Relaxed structures from a DFT study of Ti on B's site at the coherent twin boundary on (111) in BAs (F-43m); a rotation twin

They can include metastable forms, forms that only their symmetry keeps from distorting, and reference structures, such as a clean host or a free molecule. Many lattices were held, and may come from another functional. Learned potentials proposed many of the starting structures, and made any amorphous part.

A periodic cell with the fault and a point defect at one site (144 As, 143 B and 1 Ti atoms, charge +1), relaxed in r2SCAN:
288
Lattice="10.1538 -5.8623 0 0 11.7246 0 0 0 33.2042" pbc="T T T"
Ti 3.385 1.954 1.825
As 8.402 -2.921 2.061
As 3.385 -0.355 2.079
As 6.776 -0.005 2.064
As 10.115 0.046 2.061
As 8.521 2.942 2.06
As 1.386 3.108 2.08
As 5.384 3.108 2.079
As 3.384 5.87 2.064
As 6.808 5.908 2.061
As 10.147 5.858 2.063
As 1.672 8.736 2.061
As 5.098 8.736 2.061
B 6.769 -3.909 2.766
B 10.037 -3.92 2.778
B 5.145 -1.073 2.778
B 8.458 -0.975 2.761
B 6.886 1.943 2.779
B 8.465 4.887 2.761
B 1.644 4.992 2.779
B 5.126 4.992 2.779
B 0 7.816 2.766
B 3.385 7.812 2.761
B 1.624 10.652 2.778
As 3.385 1.953 4.627
As 6.769 -3.909 4.835
As 10.14 -3.91 4.837
As 5.084 -0.989 4.837
As 8.46 -0.977 4.833
As 6.783 1.953 4.838
As 1.686 4.897 4.837
As 5.083 4.897 4.837
As 8.463 4.886 4.833
As 0 7.816 4.835
As 3.385 7.813 4.833
As 1.685 10.735 4.837
B 6.775 -1.959 5.527
B 10.15 -1.952 5.518
B 1.712 0.987 5.46
B 5.058 0.987 5.46
B 8.468 0.974 5.527
B 3.385 3.885 5.46
B 6.773 3.91 5.518
B 10.149 3.903 5.527
B 1.691 6.845 5.527
B 5.078 6.846 5.527
B 8.455 6.836 5.527
B 3.385 9.765 5.518
As 6.77 -1.955 7.592
As 1.702 0.982 7.551
As 5.067 0.982 7.551
As 8.462 0.975 7.592
As 0 3.907 7.587
As 3.384 3.896 7.551
As 6.769 3.907 7.587
As 10.152 3.907 7.592
As 1.692 6.84 7.592
As 5.076 6.84 7.592
As 8.46 6.838 7.592
As 3.384 9.769 7.587
B 5.076 -2.931 8.279
B 8.463 -2.932 8.279
B 0.007 0.003 8.264
B 3.385 0.004 8.26
B 6.762 0.003 8.264
B 1.696 2.928 8.26
B 5.073 2.928 8.26
B 8.46 2.93 8.279
B 0.001 5.86 8.279
B 3.384 5.853 8.264
B 6.768 5.861 8.279
B 1.693 8.794 8.279
As 8.461 -2.931 10.37
As 0.005 0.002 10.362
As 3.384 0.002 10.359
As 6.764 0.002 10.362
As 10.153 -0.002 10.37
As 1.694 2.929 10.359
As 5.075 2.929 10.359
As 8.461 2.931 10.37
As 3.384 5.856 10.362
As 6.77 5.861 10.37
As 1.693 8.792 10.37
As 5.076 8.792 10.37
B 8.464 -4.886 11.06
B 3.384 -1.952 11.06
B 6.768 -1.953 11.06
B 1.694 0.978 11.057
B 5.074 0.977 11.057
B 8.459 0.976 11.06
B 0.002 3.906 11.06
B 3.384 3.905 11.057
B 6.767 3.906 11.06
B 1.693 6.836 11.06
B 5.075 6.836 11.06
B 0.001 9.772 11.06
As 8.462 -4.886 13.13
As 3.384 -1.953 13.13
As 6.768 -1.954 13.13
As 1.693 0.977 13.128
As 5.075 0.977 13.129
As 8.46 0.976 13.13
As 0.001 3.907 13.13
As 3.384 3.906 13.128
As 6.767 3.907 13.13
As 1.693 6.838 13.13
As 5.076 6.838 13.13
As 0 9.771 13.13
B 6.769 -3.909 13.817
B 1.692 -0.977 13.819
B 5.076 -0.977 13.819
B 8.461 -0.978 13.818
B 0 1.953 13.819
B 3.384 1.954 13.82
B 6.768 1.953 13.819
B 1.693 4.884 13.819
B 5.075 4.884 13.819
B 8.461 4.884 13.818
B -0.001 7.816 13.817
B 3.384 7.816 13.818
As 6.769 -3.909 15.891
As 1.692 -0.977 15.892
As 5.077 -0.977 15.892
As 8.462 -0.978 15.891
As 0 1.954 15.892
As 3.384 1.954 15.893
As 6.769 1.954 15.892
As 1.692 4.885 15.892
As 5.076 4.885 15.892
As 8.461 4.885 15.891
As 0 7.816 15.891
As 3.384 7.816 15.891
B 5.076 -2.931 16.581
B 8.461 -2.932 16.581
B -0.001 0 16.581
B 3.384 0 16.582
B 6.769 -0.001 16.582
B 1.692 2.931 16.582
B 5.076 2.931 16.582
B 8.461 2.931 16.581
B 0 5.862 16.581
B 3.384 5.862 16.582
B 6.769 5.862 16.581
B 1.692 8.793 16.581
As 5.077 -2.931 18.655
As 8.461 -2.931 18.655
As -0.001 0 18.655
As 3.384 0 18.655
As 6.769 0 18.655
As 1.692 2.931 18.655
As 5.077 2.931 18.655
As 8.461 2.931 18.655
As 0 5.862 18.654
As 3.384 5.863 18.655
As 6.769 5.862 18.655
As 1.692 8.793 18.654
B 8.461 -4.886 19.345
B 3.384 -1.954 19.345
B 6.769 -1.954 19.345
B 1.692 0.977 19.345
B 5.077 0.977 19.345
B 8.461 0.977 19.345
B -0.001 3.908 19.345
B 3.384 3.908 19.345
B 6.769 3.908 19.345
B 1.692 6.839 19.345
B 5.076 6.839 19.345
B 0 9.77 19.345
As 8.461 -4.885 21.418
As 3.384 -1.954 21.418
As 6.769 -1.954 21.418
As 1.692 0.977 21.418
As 5.077 0.977 21.418
As 8.461 0.977 21.418
As 0 3.908 21.418
As 3.385 3.909 21.418
As 6.769 3.908 21.418
As 1.692 6.84 21.418
As 5.077 6.84 21.418
As 0 9.771 21.418
B 6.769 -3.908 22.109
B 1.692 -0.977 22.108
B 5.076 -0.977 22.108
B 8.461 -0.977 22.109
B 0 1.954 22.108
B 3.384 1.954 22.108
B 6.769 1.954 22.108
B 1.692 4.885 22.108
B 5.077 4.885 22.108
B 8.461 4.885 22.109
B 0 7.816 22.109
B 3.384 7.817 22.109
As 6.769 -3.908 24.181
As 1.693 -0.977 24.18
As 5.077 -0.977 24.18
As 8.462 -0.977 24.18
As 0.001 1.955 24.18
As 3.385 1.954 24.179
As 6.769 1.955 24.18
As 1.693 4.885 24.18
As 5.077 4.885 24.18
As 8.461 4.886 24.18
As 0 7.817 24.181
As 3.385 7.817 24.181
B 5.077 -2.93 24.872
B 8.462 -2.931 24.872
B 0 0 24.871
B 3.384 0.001 24.872
B 6.769 0 24.871
B 1.693 2.931 24.872
B 5.076 2.931 24.872
B 8.461 2.931 24.872
B 0.001 5.862 24.872
B 3.385 5.862 24.871
B 6.768 5.862 24.872
B 1.692 8.795 24.872
As 5.077 -2.93 26.967
As 8.462 -2.931 26.967
As 0.001 0.001 26.964
As 3.385 0.001 26.967
As 6.768 0.001 26.964
As 1.693 2.931 26.967
As 5.077 2.931 26.966
As 8.461 2.931 26.967
As 0.001 5.862 26.967
As 3.385 5.861 26.964
As 6.769 5.862 26.967
As 1.692 8.795 26.967
B 6.77 -3.908 27.663
B 1.693 -0.974 27.664
B 5.077 -0.974 27.664
B 8.461 -0.976 27.66
B 0.003 1.954 27.664
B 3.385 1.955 27.665
B 6.767 1.954 27.663
B 1.695 4.884 27.664
B 5.075 4.884 27.664
B 8.463 4.887 27.66
B 0 7.817 27.663
B 3.385 7.815 27.66
As 6.769 -3.908 29.73
As 1.694 -0.977 29.734
As 5.077 -0.977 29.734
As 8.457 -0.974 29.726
As 0 1.955 29.734
As 3.385 1.955 29.737
As 6.77 1.955 29.734
As 1.692 4.885 29.734
As 5.078 4.885 29.734
As 8.467 4.888 29.726
As 0 7.817 29.73
As 3.385 7.811 29.726
B 8.463 -4.884 30.422
B 6.769 -1.953 30.422
B 10.149 -1.95 30.416
B 1.698 0.98 30.429
B 5.073 0.98 30.429
B 8.461 0.978 30.422
B 3.385 3.903 30.429
B 6.776 3.912 30.415
B 1.693 6.838 30.422
B 5.077 6.838 30.422
B 0.002 9.772 30.422
B 3.385 9.764 30.415
As 8.461 -4.883 32.492
As 6.768 -1.956 32.492
As 10.132 -1.942 32.482
As 1.677 0.968 32.517
As 5.093 0.968 32.517
As 8.462 0.98 32.492
As 3.385 3.926 32.517
As 6.791 3.92 32.481
As 1.69 6.838 32.492
As 5.08 6.839 32.492
As 3.385 9.745 32.481
As 0.002 9.769 32.492
B 8.453 -2.932 33.192
B 3.385 -0.039 33.2
B 6.782 -0.007 33.2
B 10.151 0.008 33.192
B 8.471 2.93 33.192
B 1.659 2.951 33.2
B 5.111 2.95 33.2
B 3.385 5.877 33.2
B 6.773 5.87 33.192
B 10.142 5.855 33.2
B 1.687 8.786 33.192
B 5.083 8.786 33.192

A periodic cell with the fault and a point defect at one site (144 As, 143 B and 1 Ti atoms, charge +1), relaxed in r2SCAN:
288
Lattice="10.1538 -5.8623 0 0 11.7246 0 0 0 33.2042" pbc="T T T"
B 1.745 2.9 0.012
As 3.275 -0.289 1.868
As 5.273 3.169 1.868
As 6.77 -0.001 2.024
As 8.49 2.924 2.04
As 3.387 5.869 2.046
As 6.81 5.914 2.045
As 10.149 5.856 2.046
As 1.667 8.731 2.045
As 5.096 8.771 2.04
As 8.506 -2.927 2.053
As 1.856 2.836 2.116
As 0.018 5.82 2.053
B 6.81 -3.882 2.747
B 5.064 -1.002 2.722
B 8.471 -0.983 2.75
B 10.15 1.905 2.747
B 6.784 1.977 2.723
B 8.462 4.884 2.747
B 5.116 4.996 2.749
B 3.386 7.815 2.747
B 1.615 10.657 2.749
B 0.06 1.946 2.757
B 1.729 4.836 2.757
Ti 4.13 1.523 3.056
As 6.754 -3.892 4.822
As 10.127 -3.901 4.832
As 5.037 -0.973 4.823
As 8.447 -0.969 4.82
As 6.745 1.985 4.823
As 10.132 1.958 4.822
As 1.672 4.904 4.832
As 5.067 4.907 4.83
As 8.447 4.899 4.822
As 3.365 7.821 4.822
As 1.668 10.744 4.83
As 3.25 2.031 5.152
B 6.756 -1.937 5.515
B 10.137 -1.945 5.523
B 5.042 0.996 5.548
B 8.439 0.979 5.514
B 6.752 3.933 5.522
B 10.128 3.912 5.522
B 1.669 6.854 5.524
B 5.06 6.859 5.522
B 8.437 6.852 5.524
B 3.354 9.772 5.522
B 1.594 0.949 5.607
B 3.359 4.007 5.607
As 6.746 -1.939 7.591
As 10.131 -1.942 7.595
As 5.058 0.987 7.62
As 8.437 0.989 7.59
As 6.75 3.923 7.596
As 10.128 3.917 7.598
As 8.435 6.85 7.598
As 1.67 6.856 7.598
As 5.057 6.857 7.598
As 3.361 9.779 7.596
As 1.634 0.967 7.656
As 3.364 3.963 7.656
B 5.058 -2.916 8.285
B 8.439 -2.919 8.283
B 3.357 0.005 8.294
B 6.753 0.009 8.292
B 10.132 0.013 8.283
B 1.666 2.946 8.299
B 8.439 2.94 8.285
B 5.058 2.952 8.294
B 3.363 5.905 8.321
B 6.745 5.877 8.288
B 10.106 5.859 8.321
B 1.667 8.806 8.288
As 5.059 -2.918 10.38
As 8.442 -2.921 10.379
As 3.367 0.009 10.387
As 6.753 0.009 10.385
As 10.135 0.012 10.379
As 1.671 2.944 10.39
As 5.06 2.942 10.387
As 8.442 2.94 10.38
As 3.366 5.887 10.401
As 6.748 5.874 10.382
As 10.123 5.867 10.4
As 1.672 8.806 10.382
B 6.752 -1.945 11.074
B 10.133 -1.942 11.075
B 1.671 0.985 11.077
B 5.06 0.987 11.076
B 8.444 0.987 11.074
B 3.367 3.923 11.077
B 6.752 3.919 11.075
B 10.133 3.914 11.081
B 1.669 6.855 11.081
B 5.062 6.855 11.081
B 8.437 6.851 11.081
B 3.367 9.78 11.075
As 8.444 -4.875 13.146
As 3.37 -1.946 13.142
As 6.755 -1.946 13.142
As 10.137 -1.944 13.142
As 1.677 0.985 13.144
As 5.063 0.986 13.144
As 8.447 0.986 13.142
As 3.37 3.918 13.144
As 6.755 3.917 13.143
As 10.138 3.914 13.146
As 1.675 6.85 13.146
As 5.064 6.85 13.146
B 6.755 -3.898 13.834
B 10.139 -3.899 13.829
B 1.678 -0.97 13.829
B 5.063 -0.969 13.829
B 8.447 -0.968 13.829
B 3.37 1.962 13.829
B 6.756 1.962 13.829
B 10.138 1.962 13.834
B 1.677 4.894 13.829
B 5.064 4.894 13.829
B 8.447 4.894 13.83
B 3.37 7.825 13.83
As 6.759 -3.901 15.902
As 10.143 -3.902 15.899
As 1.682 -0.971 15.899
As 5.067 -0.971 15.899
As 8.451 -0.971 15.899
As 3.374 1.96 15.899
As 6.759 1.96 15.899
As 10.143 1.96 15.902
As 1.682 4.891 15.899
As 5.067 4.891 15.899
As 8.451 4.891 15.9
As 3.374 7.823 15.9
B 10.144 -5.857 16.586
B 5.067 -2.925 16.587
B 8.452 -2.925 16.587
B 3.375 0.005 16.586
B 6.759 0.006 16.586
B 10.144 0.005 16.587
B 1.683 2.937 16.586
B 5.068 2.936 16.586
B 8.452 2.937 16.587
B 3.375 5.868 16.586
B 6.76 5.868 16.587
B 1.683 8.799 16.587
As 10.149 -5.859 18.656
As 5.072 -2.928 18.657
As 8.457 -2.928 18.656
As 3.38 0.003 18.656
As 6.764 0.003 18.656
As 10.149 0.003 18.656
As 1.687 2.934 18.656
As 5.072 2.934 18.656
As 8.456 2.934 18.657
As 3.38 5.865 18.656
As 6.764 5.865 18.657
As 1.687 8.797 18.656
B 8.457 -4.883 19.343
B 3.38 -1.951 19.344
B 6.765 -1.952 19.344
B 10.149 -1.952 19.343
B 1.688 0.98 19.343
B 5.073 0.979 19.343
B 8.457 0.979 19.344
B 3.38 3.911 19.343
B 6.765 3.91 19.344
B 10.149 3.911 19.344
B 1.688 6.842 19.343
B 5.072 6.842 19.344
As 8.462 -4.886 21.413
As 3.386 -1.954 21.413
As 6.77 -1.954 21.413
As 1.693 0.977 21.413
As 5.078 0.977 21.413
As 8.462 0.976 21.413
As 0.001 3.908 21.412
As 3.385 3.908 21.413
As 6.77 3.907 21.413
As 1.693 6.839 21.413
As 5.078 6.839 21.413
As 0.001 9.77 21.413
B 6.771 -3.909 22.1
B 1.694 -0.978 22.1
B 5.079 -0.978 22.101
B 8.463 -0.978 22.101
B 0.001 1.954 22.1
B 3.386 1.953 22.1
B 6.771 1.953 22.101
B 1.693 4.884 22.1
B 5.078 4.884 22.1
B 8.463 4.884 22.1
B 0.001 7.815 22.1
B 3.386 7.816 22.1
As 6.776 -3.911 24.168
As 1.699 -0.981 24.168
As 5.083 -0.981 24.17
As 8.468 -0.981 24.169
As 0.006 1.952 24.167
As 3.391 1.951 24.169
As 6.775 1.95 24.17
As 1.697 4.881 24.167
As 5.084 4.881 24.168
As 8.468 4.882 24.168
As 0.006 7.812 24.168
As 3.39 7.813 24.168
B 5.084 -2.936 24.858
B 8.468 -2.935 24.86
B 0.008 -0.003 24.854
B 3.392 -0.004 24.859
B 6.777 -0.005 24.859
B 1.699 2.927 24.858
B 5.084 2.927 24.859
B 8.469 2.927 24.858
B 0.006 5.858 24.859
B 3.391 5.856 24.854
B 6.776 5.859 24.857
B 1.698 8.789 24.857
As 0.015 -0.004 26.942
As 1.703 2.924 26.949
As 8.475 2.925 26.948
As 3.395 5.851 26.942
As 6.782 5.857 26.948
As 1.703 8.785 26.948
As 5.088 8.784 26.948
As 8.473 -2.937 26.951
As 3.397 -0.008 26.95
As 6.784 -0.009 26.951
As 5.089 2.924 26.95
As 0.011 5.855 26.951
B 6.782 -3.915 27.646
B 5.092 -0.986 27.642
B 0.012 1.948 27.643
B 3.396 1.947 27.644
B 6.784 1.945 27.642
B 1.703 4.877 27.643
B 5.089 4.879 27.64
B 8.481 4.883 27.633
B 0.012 7.809 27.646
B 3.396 7.801 27.633
B 1.704 10.74 27.64
B 8.477 -0.986 27.651
As 6.785 -3.917 29.714
As 5.095 -0.992 29.707
As 8.482 -0.99 29.723
As 0.015 1.947 29.71
As 3.398 1.946 29.71
As 6.79 1.945 29.707
As 1.706 4.875 29.71
As 5.095 4.878 29.705
As 8.49 4.885 29.694
As 0.015 7.806 29.714
As 3.399 7.791 29.694
As 1.708 10.734 29.705
B 8.48 -4.891 30.402
B 6.788 -1.965 30.407
B 1.704 0.966 30.395
B 5.094 0.967 30.392
B 8.479 0.965 30.407
B 0.025 3.893 30.419
B 3.4 3.903 30.395
B 6.806 3.911 30.365
B 1.706 6.826 30.402
B 5.093 6.829 30.401
B 3.4 9.737 30.365
B 0.017 9.761 30.401
As 6.825 3.921 32.417
As 3.4 9.714 32.417
As 8.482 -4.887 32.476
As 6.792 -1.967 32.48
As 1.7 0.965 32.465
As 5.096 0.965 32.461
As 8.483 0.962 32.48
As 0.04 3.884 32.502
As 3.398 3.906 32.465
As 1.703 6.821 32.476
As 5.094 6.827 32.475
As 0.018 9.76 32.476
B 3.387 -0.061 33.057
B 5.131 2.958 33.057
B 5.096 -2.943 33.165
B 8.49 -2.937 33.183
B 6.782 -0.008 33.159
B 8.481 2.919 33.165
B 0.019 5.839 33.183
B 3.4 5.857 33.173
B 6.791 5.863 33.166
B 1.702 8.773 33.166
B 0.012 11.713 33.173

A periodic cell with the fault and a point defect at one site (144 As, 143 B and 1 Ti atoms, charge +1), relaxed in r2SCAN:
288
Lattice="10.1538 -5.8623 0 0 11.7246 0 0 0 33.2042" pbc="T T T"
B 3.384 0.057 0.013
As 1.388 2.977 1.87
As 5.381 2.978 1.87
As 8.395 -2.926 2.046
As 6.776 -0.005 2.047
As 10.144 0.025 2.041
As 8.527 2.937 2.045
As 3.384 5.86 2.024
As 6.778 5.887 2.041
As 10.146 5.857 2.047
As 5.049 -2.898 2.054
As 3.385 0.186 2.117
As 1.719 8.827 2.054
B 10.037 -3.934 2.75
B 8.462 -0.979 2.748
B 6.885 1.929 2.75
B 1.665 4.883 2.723
B 5.104 4.883 2.723
B 8.461 4.883 2.748
B 0.044 7.835 2.748
B 6.724 7.835 2.748
B 1.716 -0.924 2.757
B 5.053 -0.925 2.757
B 3.384 7.823 2.75
Ti 3.384 2.811 3.057
As 10.139 -3.932 4.83
As 5.084 -1.008 4.833
As 8.457 -1 4.823
As 6.784 1.93 4.83
As 1.676 4.845 4.824
As 5.092 4.845 4.824
As 8.466 4.862 4.823
As 0.007 7.791 4.823
As 3.384 7.796 4.821
As 6.762 7.791 4.823
As 1.685 10.717 4.833
As 3.385 1.795 5.153
B 6.771 -1.985 5.525
B 10.14 -1.986 5.523
B 8.47 0.949 5.523
B 3.384 3.865 5.549
B 6.782 3.877 5.523
B 10.152 3.877 5.525
B 1.701 6.815 5.515
B 5.068 6.815 5.515
B 8.453 6.812 5.523
B 3.384 9.748 5.524
B 1.62 0.902 5.608
B 5.15 0.902 5.608
As 6.773 -1.985 7.599
As 10.15 -1.982 7.597
As 8.467 0.947 7.598
As 3.384 3.885 7.62
As 6.773 3.88 7.597
As 10.15 3.878 7.599
As 1.694 6.809 7.591
As 5.075 6.809 7.591
As 8.455 6.81 7.598
As 3.384 9.742 7.596
As 1.655 0.929 7.656
As 5.114 0.929 7.656
B 8.46 -2.963 8.289
B 3.384 -0.033 8.3
B 6.796 -0.043 8.321
B 1.683 2.902 8.294
B 5.086 2.901 8.294
B 8.463 2.9 8.289
B 0.004 5.835 8.285
B 3.384 5.841 8.293
B 6.765 5.835 8.285
B 10.127 5.82 8.321
B 1.691 8.766 8.284
B 5.078 8.765 8.284
As 8.462 -2.957 10.383
As 3.385 -0.027 10.391
As 6.781 -0.031 10.401
As 1.691 2.909 10.388
As 5.078 2.909 10.388
As 8.461 2.905 10.383
As 0.002 5.839 10.38
As 3.384 5.842 10.385
As 6.767 5.839 10.381
As 10.142 5.832 10.401
As 1.691 8.769 10.379
As 5.078 8.769 10.379
B 6.771 -1.983 11.081
B 10.152 -1.976 11.075
B 1.689 0.952 11.077
B 5.08 0.952 11.077
B 8.467 0.954 11.082
B 3.384 3.887 11.076
B 6.77 3.886 11.075
B 10.152 3.879 11.081
B 1.692 6.817 11.075
B 5.077 6.817 11.075
B 8.456 6.816 11.082
B 3.384 9.744 11.075
As 6.769 -1.976 13.147
As 1.692 0.958 13.144
As 5.078 0.958 13.144
As 8.465 0.959 13.147
As 0 3.89 13.143
As 3.385 3.89 13.144
As 6.77 3.89 13.143
As 1.692 6.821 13.143
As 5.077 6.821 13.143
As 8.458 6.821 13.147
As 0 9.749 13.147
As 3.385 9.75 13.143
B 10.153 -3.926 13.83
B 5.077 -0.996 13.829
B 8.461 -0.995 13.831
B 3.385 1.937 13.83
B 6.77 1.937 13.83
B 1.692 4.868 13.829
B 5.077 4.868 13.829
B 8.462 4.867 13.831
B 0.001 7.798 13.834
B 3.385 7.798 13.83
B 6.768 7.798 13.834
B 1.692 10.729 13.829
As 5.077 -0.99 15.9
As 8.462 -0.99 15.9
As 0 1.942 15.9
As 3.385 1.942 15.9
As 6.77 1.942 15.9
As 1.693 4.873 15.9
As 5.077 4.873 15.9
As 8.462 4.872 15.901
As 0.001 7.803 15.902
As 3.385 7.803 15.9
As 6.769 7.803 15.902
As 1.693 10.735 15.9
B 8.461 -2.943 16.588
B 3.385 -0.012 16.587
B 6.769 -0.012 16.587
B 1.692 2.92 16.587
B 5.077 2.92 16.587
B 8.462 2.919 16.588
B 0 5.85 16.588
B 3.385 5.85 16.587
B 6.769 5.85 16.588
B 1.693 8.782 16.587
B 5.077 8.782 16.587
B 0 11.713 16.587
As 8.462 -2.938 18.657
As 3.385 -0.006 18.657
As 6.769 -0.006 18.657
As 1.693 2.925 18.657
As 5.077 2.925 18.657
As 8.462 2.925 18.657
As 0 5.856 18.657
As 3.385 5.856 18.657
As 6.769 5.856 18.657
As 1.693 8.787 18.657
As 5.077 8.787 18.657
As 0 11.718 18.657
B 6.769 -1.96 19.344
B 1.693 0.971 19.344
B 5.077 0.971 19.344
B 8.462 0.971 19.344
B 0 3.903 19.344
B 3.385 3.903 19.344
B 6.769 3.903 19.345
B 1.693 6.834 19.344
B 5.077 6.834 19.344
B 8.462 6.834 19.344
B 0 9.765 19.344
B 3.385 9.765 19.344
As 8.462 -4.886 21.414
As 3.385 -1.955 21.413
As 6.769 -1.955 21.414
As 1.693 0.976 21.414
As 5.077 0.976 21.414
As 8.462 0.976 21.414
As 0.001 3.907 21.414
As 3.385 3.907 21.414
As 6.769 3.907 21.414
As 1.693 6.838 21.414
As 5.077 6.838 21.414
As 0 9.77 21.414
B 6.769 -3.908 22.101
B 1.693 -0.978 22.101
B 5.076 -0.978 22.101
B 8.462 -0.977 22.101
B 0 1.954 22.101
B 3.385 1.954 22.102
B 6.769 1.954 22.101
B 1.693 4.885 22.102
B 5.077 4.885 22.102
B 8.462 4.885 22.101
B 0 7.816 22.101
B 3.385 7.816 22.101
As 6.769 -3.904 24.169
As 1.694 -0.973 24.168
As 5.076 -0.973 24.168
As 8.461 -0.973 24.169
As 0.001 1.959 24.169
As 3.385 1.959 24.17
As 6.769 1.959 24.168
As 1.693 4.89 24.17
As 5.077 4.89 24.17
As 8.462 4.89 24.169
As 0.001 7.821 24.169
As 3.385 7.822 24.17
B 5.077 -2.926 24.86
B 8.461 -2.926 24.858
B 0.002 0.006 24.855
B 3.385 0.005 24.859
B 6.767 0.006 24.855
B 1.693 2.937 24.86
B 5.077 2.937 24.86
B 8.462 2.936 24.858
B 0 5.868 24.858
B 3.385 5.869 24.86
B 6.77 5.868 24.859
B 1.693 8.798 24.86
As 8.46 -2.92 26.949
As 0.004 0.012 26.943
As 6.765 0.012 26.943
As 10.152 0.011 26.949
As 8.463 2.942 26.949
As 6.771 5.874 26.949
As 5.076 -2.921 26.952
As 3.385 0.009 26.95
As 1.692 2.943 26.951
As 5.077 2.943 26.951
As 3.384 5.877 26.952
As 1.693 8.804 26.952
B 6.769 -3.897 27.646
B 1.693 -0.967 27.644
B 5.076 -0.967 27.644
B 8.454 -0.962 27.634
B -0.001 1.965 27.641
B 3.385 1.965 27.645
B 6.77 1.965 27.641
B 1.692 4.899 27.643
B 5.077 4.899 27.643
B 8.469 4.9 27.634
B 0.001 7.828 27.646
B 3.385 7.831 27.652
As 6.768 -3.894 29.714
As 10.15 -3.892 29.706
As 1.694 -0.964 29.711
As 5.075 -0.964 29.711
As 8.446 -0.956 29.695
As 3.384 1.966 29.711
As 6.772 1.971 29.706
As 1.689 4.905 29.707
As 5.079 4.905 29.707
As 8.476 4.907 29.695
As 0 7.831 29.714
As 3.384 7.838 29.723
B 8.462 -4.869 30.402
B 3.384 -1.928 30.42
B 6.765 -1.939 30.403
B 10.133 -1.927 30.365
B 1.689 0.989 30.396
B 5.08 0.989 30.396
B 8.461 0.993 30.402
B 3.384 3.924 30.393
B 6.789 3.935 30.365
B 1.693 6.857 30.407
B 5.076 6.857 30.407
B 0.004 9.785 30.403
As 10.114 -1.916 32.418
As 6.808 3.946 32.418
As 8.462 -4.868 32.476
As 3.384 -1.911 32.503
As 6.759 -1.939 32.477
As 1.686 0.985 32.465
As 5.082 0.985 32.465
As 8.46 0.994 32.476
As 3.384 3.926 32.461
As 1.693 6.862 32.48
As 5.075 6.862 32.481
As 0.009 9.785 32.477
B 1.641 2.96 33.058
B 5.127 2.96 33.058
B 10.15 -5.85 33.174
B 5.067 -2.907 33.183
B 8.449 -2.916 33.167
B 6.773 0.012 33.174
B 8.473 2.946 33.167
B 0 5.881 33.165
B 3.384 5.873 33.159
B 6.769 5.881 33.165
B 1.702 8.818 33.183
